Simulation summary

With DFT (r2SCAN), we obtain for the Pd-Ag-Ga compound PdAgGa2 (space group P4/nmm) an energy of formation of -0.31 eV/atom.
Calculations on the sodium gallium chromium oxide NaGaCr2O4 (space group P3m1) with r2SCAN+U yield an energy of formation of -2.06 eV/atom.